otherwise hydrogen-terminated Si(110) surface, band of the wag of BH2 bonded to two Ge (one mode per cell) at the reacting site after the step B2H6(g) → BH3* + BH3(g) (at two bonded surface atoms (bare Ge and bare Ge)), in-plane cell area of 1.3 nm²; rev-vdW-DF2 (remark: not checked against measurements; the product may have lower forms); IR band intensity per simulation cell (electric field along the surface normal): 0.1 km/mol
hydroxylated monoclinic HfO2(-111), with 2.3 terminal OH and 2.3 bridging OH per nm², band of the twist of CH2 bonded to C and Ga (mixed with the rock of CH3 bonded to C; the higher in wavenumber of 2 such; one mode per cell) at the reacting site after the step O-H* + GaEt3 → O-GaEt2* + C2H6, 1.3 nm² cell; rev-vdW-DF2 (remark: not checked against measurements; the product may have lower forms); IR band intensity per simulation cell (electric field along the surface normal): 0.3 km/mol
amorphous Si₃N₄ with surface NH₂ (4.3 nm⁻²) and NH (4.3 nm⁻²), band of the Si-N stretch of NH2 bonded to Si (mixed with the motion of the slab's own bonds; the higher in wavenumber of 2 such; 4 modes per cell) at the reacting site before the step N-H* + SiMe3(NMe2) → N-SiMe3* + HNMe2, in-plane cell area of 1.2 nm²; rev-vdW-DF2 (remark: not checked against measurements; one small patch, and a learned potential made the glass); IR band intensity per simulation cell (electric field along the surface normal): 54 km/mol
hydroxylated α-cristobalite SiO₂(101) (single silanols, 4.9 OH/nm²), band of the bend of OH bonded to Si (mixed with the Si-O stretch of OH bonded to Si; motion of the slab's own bonds; the lower in wavenumber of 2 such; 2 modes per cell) at the reacting site before the step O-HfCl3* + glycol → O-HfCl2(OCH2CH2OH)* + HCl (earlier: HfCl4 binds at O-H and loses Cl as HCl), in-plane cell area of 1.6 nm²; PBEsol (remark: not checked against measurements; less sure, as it couples to atoms that were held); IR band intensity per simulation cell (electric field along the surface normal): 62 km/mol
Mo(110) with no preadsorbed species, band of the antisymmetric Mo-N stretch of NH bonded to three Mo (the higher in wavenumber of 2 such; one mode per cell) at the reacting site after the step NH2* → NH* + H* (earlier: NH2 is adsorbed alone), in-plane cell area of 1.1 nm²; PBEsol (remark: not checked against measurements; the product may have lower forms); IR band intensity per simulation cell (electric field along the surface normal): 0.0 km/mol
Ru(0001) with no preadsorbed species, band of the torsion of CH3 bonded to three Ru (one mode per cell) at the reacting site before the step Me* → CH2* + H* (earlier: Me is adsorbed alone), in-plane cell area of 1.0 nm²; rev-vdW-DF2 (remark: not checked against measurements); IR band intensity per simulation cell (electric field along the surface normal): 0.0 km/mol
Rh(111) with no preadsorbed species, band of the antisymmetric Rh-O stretch of O bonded to three Rh (2 modes per cell) at the reacting site after the step OMe* → O* + CH3* (earlier: OMe is adsorbed alone), in-plane cell area of 1.0 nm²; r2SCAN+rVV10 (remark: not checked against measurements; the product may have lower forms); IR band intensity per simulation cell (electric field along the surface normal): 0.0 km/mol
hydroxylated α-Al₂O₃(0001) surface with 15.3 bridging OH groups per nm², band of the bend of OH bonded to two Al (mixed with the antisymmetric Mo-F stretch of F bonded to Mo; the 7th highest in wavenumber of 7 such; one mode per cell) at the reacting site before the step O-H* + (O)2MoF4* → (O)3MoF3* + HF (earlier: MoF6 binds at O-H and loses F as HF, then the grafted group loses F as HF to another O-H), in-plane cell area of 1.4 nm²; r2SCAN+rVV10 (remark: not checked against measurements; less sure, as it couples to atoms that were held); IR band intensity per simulation cell (electric field along the surface normal): 6.0 km/mol
a-InGaZnO₄ terminated by OH at an areal density of 6.9 nm⁻², band of the antisymmetric Mo-O stretch of O bonded to Ga and Mo (mixed with the Ga-O stretch of O bonded to Ga and Mo; one mode per cell) at the reacting site after the step O-H* + O-MoO2Cl* → (O)2MoO2* + HCl (earlier: MoO2Cl2 binds at O-H and loses Cl as HCl), in-plane cell area of 1.2 nm²; rev-vdW-DF2 (remark: not checked against measurements; one small patch, and a learned potential made the glass; the product may have lower forms); IR band intensity per simulation cell (electric field along the surface normal): 7.7 km/mol
bare Ir(111), band of the symmetric Ir-O stretch of O bonded to three Ir (one mode per cell) at the reacting site after the step RuO4 → RuO3* + O*, 1.0 nm² cell; rev-vdW-DF2 (remark: not checked against measurements; the product may have lower forms); IR band intensity per simulation cell (electric field along the surface normal): 1.7 km/mol